Relaxed structures from a DFT study of an adatom of W on free-standing monolayer WSe2 (2H) under 2% biaxial compression

They can include metastable forms and reference structures, such as a clean host or a free molecule. Learned potentials proposed many of the starting structures, and made any amorphous part.

A slab (Se72W37, net moment 6 μB), relaxed in rev-vdW-DF2:
109
Lattice="19.4298 0 0 -9.7149 16.8267 0 0 0 19" pbc="T T F"
Se 9.716 1.87 6.942
Se 8.095 4.674 6.94
Se 11.336 4.674 6.941
Se -3.238 7.476 6.946
Se 3.237 7.475 6.945
Se 6.476 7.478 6.942
Se 9.715 7.48 6.941
Se 12.953 7.479 6.942
Se -4.86 10.286 6.946
Se -1.62 10.283 6.944
Se 1.62 10.282 6.944
Se 4.859 10.285 6.946
Se 0 13.088 6.944
Se -1.621 15.893 6.945
Se 1.623 15.893 6.945
Se 0.001 1.841 7.033
Se 3.234 1.867 6.971
Se 6.472 1.87 6.951
Se 12.96 1.87 6.951
Se 16.198 1.867 6.971
Se -1.618 4.66 6.966
Se 1.618 4.66 6.966
Se 4.855 4.669 6.951
Se 14.576 4.67 6.951
Se 0 7.469 6.953
Se 8.098 10.288 6.951
Se 11.331 10.288 6.951
Se -6.489 13.096 6.966
Se -3.247 13.092 6.952
Se 3.247 13.092 6.952
Se 6.488 13.095 6.966
Se 9.715 13.094 6.971
Se -8.12 15.906 7.033
Se -4.869 15.898 6.965
Se 4.871 15.898 6.966
Se 8.121 15.906 7.033
W 9.716 0.001 8.649
W 8.099 2.806 8.649
W 11.333 2.806 8.649
W 6.479 5.61 8.649
W 9.716 5.609 8.645
W 12.952 5.61 8.649
W -4.858 8.414 8.649
W 4.858 8.413 8.649
W 8.096 8.411 8.649
W 11.334 8.412 8.649
W 0 11.218 8.649
W 3.254 0.013 8.692
W 6.483 0.001 8.658
W 12.948 0.001 8.659
W 16.177 0.013 8.692
W 1.639 2.811 8.692
W 4.862 2.806 8.666
W 14.57 2.807 8.666
W 17.793 2.811 8.692
W -3.242 5.614 8.659
W 0 5.605 8.669
W 3.242 5.613 8.659
W -1.62 8.414 8.652
W 1.62 8.414 8.652
W -6.475 11.213 8.659
W -3.239 11.217 8.652
W 3.238 11.217 8.652
W 6.474 11.213 8.659
W 9.714 11.214 8.666
W -4.861 14.024 8.669
W -1.618 14.023 8.652
W 1.619 14.023 8.652
W 4.861 14.024 8.669
W 8.1 14.003 8.692
W 11.33 14.003 8.692
W 0.001 0 8.767
Se 3.262 1.882 10.399
Se 6.49 1.873 10.364
Se 9.716 1.871 10.355
Se 12.943 1.873 10.364
Se 16.17 1.883 10.4
Se -1.631 4.7 10.382
Se 1.632 4.699 10.381
Se 4.867 4.682 10.364
Se 8.099 4.676 10.354
Se 11.332 4.676 10.354
Se 14.564 4.683 10.364
Se -3.241 7.486 10.36
Se 0 7.486 10.362
Se 3.241 7.485 10.36
Se 6.477 7.478 10.355
Se 9.715 7.475 10.354
Se 12.952 7.479 10.355
Se -4.853 10.278 10.36
Se -1.618 10.284 10.357
Se 1.617 10.284 10.357
Se 4.852 10.277 10.36
Se 8.092 10.271 10.364
Se 11.336 10.272 10.364
Se -6.461 13.065 10.381
Se -3.232 13.084 10.362
Se 0 13.086 10.357
Se 3.232 13.084 10.362
Se 6.461 13.064 10.382
Se 9.715 13.062 10.4
Se -4.828 15.89 10.381
Se -1.611 15.891 10.359
Se 1.612 15.891 10.36
Se 4.83 15.89 10.381
Se 0.001 1.977 10.466
Se -8.001 15.839 10.466
Se 8.002 15.838 10.466
W 0.001 -0.001 12.06

A slab (Se72W37, charge -1, net moment 5 μB), relaxed in r2SCAN+rVV10:
109
Lattice="19.3992 0 0 -9.6996 16.8002 0 0 0 19" pbc="T T F"
Se 3.225 1.861 7.007
Se 6.459 1.868 6.984
Se 9.7 1.867 6.968
Se 12.942 1.868 6.984
Se 16.176 1.861 7.008
Se -1.611 4.642 7.007
Se 1.612 4.642 7.007
Se 4.847 4.659 6.983
Se 8.083 4.667 6.967
Se 11.317 4.667 6.967
Se 14.553 4.659 6.984
Se -3.231 7.463 6.976
Se 0 7.455 6.978
Se 3.232 7.463 6.976
Se 6.468 7.466 6.968
Se 9.7 7.467 6.967
Se 12.933 7.466 6.968
Se -4.852 10.27 6.976
Se -1.616 10.267 6.97
Se 1.617 10.267 6.97
Se 4.853 10.27 6.976
Se 8.089 10.273 6.983
Se 11.311 10.273 6.983
Se -6.485 13.083 7.007
Se -3.243 13.073 6.978
Se 0 13.067 6.97
Se 3.244 13.073 6.978
Se 6.486 13.083 7.007
Se 9.7 13.077 7.007
Se -4.873 15.875 7.007
Se -1.621 15.867 6.976
Se 1.622 15.867 6.976
Se 4.874 15.875 7.007
Se 0 1.819 7.079
Se -8.124 15.891 7.079
Se 8.125 15.891 7.079
W 3.236 0.02 8.719
W 6.473 0.002 8.673
W 9.7 0.002 8.66
W 12.927 0.003 8.673
W 16.164 0.018 8.719
W 1.635 2.792 8.719
W 4.853 2.802 8.683
W 8.088 2.804 8.661
W 11.312 2.804 8.661
W 14.547 2.801 8.683
W 17.766 2.793 8.719
W 0 5.6 8.687
W 3.239 5.604 8.673
W 6.472 5.602 8.661
W 9.7 5.6 8.656
W 12.928 5.602 8.661
W 16.161 5.604 8.673
W -1.613 8.403 8.663
W 1.614 8.402 8.663
W 4.852 8.399 8.66
W 8.085 8.394 8.661
W 11.315 8.394 8.661
W 14.548 8.399 8.66
W -3.229 11.201 8.663
W 0 11.2 8.659
W 3.231 11.202 8.663
W 6.466 11.193 8.673
W 9.7 11.197 8.683
W 12.934 11.194 8.673
W -4.849 14 8.687
W -1.616 13.997 8.663
W 1.616 13.996 8.663
W 4.85 14 8.687
W 8.099 13.989 8.718
W 11.301 13.988 8.719
W 0 0 8.826
Se 3.259 1.882 10.415
Se 6.48 1.872 10.36
Se 9.7 1.868 10.353
Se 12.92 1.872 10.36
Se 16.141 1.881 10.415
Se -1.629 4.694 10.379
Se 1.63 4.694 10.379
Se 4.862 4.675 10.36
Se 8.088 4.67 10.351
Se 11.312 4.67 10.351
Se 14.538 4.675 10.36
Se -3.235 7.476 10.353
Se 0.001 7.477 10.362
Se 3.236 7.476 10.353
Se 6.469 7.466 10.353
Se 9.7 7.461 10.351
Se 12.932 7.466 10.353
Se -4.843 10.261 10.353
Se -1.613 10.269 10.352
Se 1.614 10.268 10.352
Se 4.844 10.26 10.353
Se 8.082 10.253 10.36
Se 11.318 10.253 10.36
Se -6.449 13.042 10.379
Se 6.45 13.042 10.378
Se 9.7 13.037 10.415
Se -3.224 13.061 10.362
Se 0 13.063 10.352
Se 3.225 13.061 10.362
Se -4.82 15.864 10.379
Se -1.607 15.864 10.353
Se 1.608 15.864 10.353
Se 4.82 15.864 10.379
Se 0 1.993 10.505
Se -7.972 15.804 10.506
Se 7.973 15.805 10.505
W 0 0 12.033

A slab (Se72W37, charge -1, net moment 5 μB), relaxed in rev-vdW-DF2:
109
Lattice="19.4298 0 0 -9.7149 16.8267 0 0 0 19" pbc="T T F"
Se 6.464 1.871 7.03
Se 9.712 1.87 7.015
Se 12.96 1.871 7.023
Se 16.199 1.865 7.039
Se -1.615 4.658 7.04
Se 4.849 4.665 7.032
Se 8.09 4.675 7.015
Se 11.332 4.675 7.013
Se 14.574 4.667 7.023
Se -3.236 7.475 7.018
Se 0.001 7.464 7.03
Se 3.237 7.474 7.023
Se 6.475 7.479 7.021
Se 9.711 7.482 7.015
Se 12.951 7.481 7.014
Se -4.86 10.288 7.017
Se -1.619 10.283 7.016
Se 1.622 10.281 7.021
Se 4.861 10.287 7.023
Se 8.099 10.294 7.031
Se 11.327 10.293 7.028
Se -6.495 13.104 7.048
Se -3.248 13.093 7.025
Se 0 13.087 7.017
Se 3.252 13.094 7.03
Se -4.881 15.9 7.05
Se -1.625 15.892 7.018
Se 1.623 15.892 7.019
Se 4.874 15.896 7.041
Se -0.005 1.823 7.128
Se 3.231 1.86 7.054
Se 1.617 4.646 7.053
Se 6.5 13.104 7.052
Se 9.72 13.097 7.051
Se -8.132 15.913 7.126
Se 8.134 15.92 7.127
W 6.483 0 8.733
W 9.714 0 8.72
W 12.948 0.003 8.73
W 4.855 2.804 8.749
W 8.096 2.808 8.724
W 11.33 2.806 8.72
W 14.574 2.803 8.74
W -0.001 5.6 8.748
W 3.24 5.614 8.738
W 6.477 5.609 8.727
W 9.712 5.61 8.719
W 12.949 5.611 8.72
W 16.186 5.613 8.729
W -4.858 8.415 8.719
W -1.619 8.416 8.725
W 1.62 8.413 8.729
W 4.856 8.414 8.728
W 8.096 8.413 8.726
W 11.331 8.411 8.723
W -6.473 11.212 8.732
W -3.237 11.217 8.724
W 0 11.218 8.723
W 3.239 11.217 8.729
W 6.473 11.214 8.737
W 9.714 11.219 8.747
W -4.859 14.023 8.749
W -1.617 14.021 8.725
W 1.617 14.021 8.725
W 4.865 14.028 8.748
W 3.244 0.016 8.781
W 16.174 0.029 8.773
W 1.64 2.787 8.773
W 17.776 2.806 8.772
W 8.124 14.012 8.771
W 11.321 14.008 8.778
W -9.71 16.824 8.879
Se 6.487 1.872 10.44
Se 9.715 1.87 10.426
Se 12.941 1.875 10.435
Se 4.863 4.682 10.443
Se 8.098 4.676 10.429
Se 11.331 4.676 10.424
Se 14.561 4.682 10.435
Se -3.242 7.486 10.43
Se -0.001 7.483 10.436
Se 3.239 7.486 10.439
Se 6.478 7.478 10.432
Se 9.714 7.475 10.429
Se 12.953 7.478 10.425
Se -4.851 10.277 10.431
Se -1.618 10.284 10.431
Se 1.617 10.284 10.432
Se 4.852 10.279 10.439
Se 8.092 10.274 10.442
Se 11.337 10.273 10.439
Se -3.229 13.081 10.438
Se 0 13.085 10.431
Se 3.234 13.086 10.437
Se -1.61 15.889 10.432
Se 1.611 15.892 10.43
Se 3.255 1.879 10.496
Se 16.171 1.881 10.492
Se -1.639 4.702 10.457
Se 1.63 4.688 10.458
Se -6.459 13.06 10.456
Se 6.472 13.072 10.456
Se 9.715 13.067 10.495
Se -4.824 15.889 10.458
Se 4.824 15.895 10.457
Se -0.041 1.996 10.595
Se 7.969 15.865 10.598
Se -7.934 15.796 10.654
W 0.003 0.001 11.987
